Calculated properties

## bare W(110), reaction Hf(OtBu)4 → C16H35HfO4* + H* (by C-H scission; Hf(OtBu)4 = tetrakis(tert-butoxo)hafnium) at a full inhibitor layer of butanethiol (bound by BuSH → C4H9* + S* + ½ H2; 2.7 per nm²), 1.48 nm² cell
r2SCAN+rVV10 results
remark: an unconfirmed saddle; the inhibitors move aside, over an unknown barrier
Bader charge of the reacting W atom at the transition state: 0.38 e
Bader charge of the reacting C atom at the transition state: -0.28 e
Bader charge of the reacting H atom at the transition state: -0.21 e